ZrPoO in P4/nmm was studied in r2SCAN+rVV10 shifted to the HSE06 gap, where its real part of the refractive index at 589 nm with the electric field perpendicular to c equals 4.10 and its refractive index along the c axis at 589 nm equals 3.54.
Within r2SCAN+rVV10 shifted to the HSE06 gap, CsKSeS in P3m1 is found to have a real part of the refractive index at 589 nm with the electric field perpendicular to c of 1.82 and a refractive index along the c axis at 589 nm of 2.10.
Within r2SCAN+rVV10 shifted to the HSE06 gap, KLiZn2Br6 in C2/c is found to have an index of refraction along b at a wavelength of 589 nm of 1.78, a refractive index at 589 nm nearly parallel to a* of 1.79 and a refractive index (589 nm, 7° from c) of 1.80.
Within r2SCAN+rVV10 shifted to the HSE06 gap, Rb3Ho2TmTe6 in C2/m is found to have a refractive index along c* at a wavelength of 589 nm of 2.56, an index of refraction along b at a wavelength of 589 nm of 2.81 and a real part of the refractive index for E ∥ a at 589 nm of 2.81.
Within r2SCAN shifted to the HSE06 gap, Rb3NpO4(OH)2·H2O in P2_1/c is found to have a refractive index at 589 nm nearly parallel to a* of 1.67, an index of refraction along b at a wavelength of 589 nm of 1.72 and a refractive index (589 nm, 3° from c) of 1.79.
Cs2K3NiAs2 in P6_3/mmc was studied in r2SCAN+rVV10 shifted to the HSE06 gap, where its real part of the refractive index at 589 nm with the electric field perpendicular to c equals 2.26 and its refractive index along the c axis at 589 nm equals 2.70.
Within r2SCAN+rVV10 shifted to the HSE06 gap, RhIBr2 in C2/m is found to have a refractive index (589 nm, 7° from c) of 2.78, a refractive index at 589 nm nearly parallel to a* of 3.07 and an index of refraction along b at a wavelength of 589 nm of 3.14.
sarcopside-type ferrous phosphate was studied in r2SCAN+U shifted to the HSE06 gap, where its refractive index n at 40° from [100] (λ = 589 nm) equals 1.74, its index of refraction along b at a wavelength of 589 nm equals 1.77 and its refractive index (589 nm, 39° from c) equals 1.77. Measurements on it find a refractive index of 1.728 (sarcopside, at 589 nm, middle principal value, natural mineral).
Pb3O2(TeO3) in Cmc2_1 was studied in r2SCAN+rVV10 shifted to the HSE06 gap, where its real part of the refractive index for E ∥ a at 589 nm equals 2.40, its index of refraction along b at a wavelength of 589 nm equals 2.37 and its refractive index along the c axis at 589 nm equals 2.34.
Within r2SCAN shifted to the HSE06 gap, Rb2Li3GaS4 in Ibam is found to have a real part of the refractive index for E ∥ a at 589 nm of 2.03, an index of refraction along b at a wavelength of 589 nm of 2.03 and a refractive index along the c axis at 589 nm of 2.01.
CsNBr in P-3m1 was studied in r2SCAN+rVV10 shifted to the HSE06 gap, where its real part of the refractive index at 589 nm with the electric field perpendicular to c equals 1.56 and its refractive index along the c axis at 589 nm equals 1.60.
K3Sr2WO6 in P-1 was studied in r2SCAN+U shifted to the HSE06 gap, where its refractive index (589 nm, 31° from c) equals 1.84, its n (λ = 589 nm, E at 63° to b) equals 1.89 and its refractive index n at 26° from [100] (λ = 589 nm) equals 1.94.
Within r2SCAN shifted to the HSE06 gap, SrZr4N6 in Cmcm is found to have a real part of the refractive index for E ∥ a at 589 nm of 3.36, an index of refraction along b at a wavelength of 589 nm of 3.26 and a refractive index along the c axis at 589 nm of 3.02.
Within r2SCAN+U shifted to the HSE06 gap, MgMnV4O12 in C2 is found to have a refractive index (589 nm, 5° from c) of 2.10, an index of refraction along b at a wavelength of 589 nm of 2.27 and a refractive index at 589 nm nearly parallel to a* of 2.27.
Within r2SCAN+rVV10 shifted to the HSE06 gap, Ba2Cd2O2TeSe in P3m1 is found to have a real part of the refractive index at 589 nm with the electric field perpendicular to c of 2.50 and a refractive index along the c axis at 589 nm of 2.30.
Within r2SCAN+rVV10 shifted to the HSE06 gap, TlTaSe3 in Pnma is found to have a real part of the refractive index for E ∥ a at 589 nm of 3.64, an index of refraction along b at a wavelength of 589 nm of 2.84 and a refractive index along the c axis at 589 nm of 4.03.